Simulation summary

[r2SCAN] Ba2TmNbO6 in Fm-3m, (111) surface, ending in half a plane of Tm over BaO3: γ_surf = 1.65 J m-2
[r2SCAN+rVV10] C14H16CdN2O6S in C2/c, No. 15, (100) slab, terminated by 2 H, with C2H, H and H beneath: γ_surf = 0.18 J m-2
[r2SCAN] ErTiSi in P4/nmm, (101) surface, ending in half a plane of Si over Ti: γ_surf = 1.83 J m-2
[r2SCAN] Ta3W in Cmcm, (010) surface, ending in Ta3W over Ta3W: γ_surf = 2.80 J m-2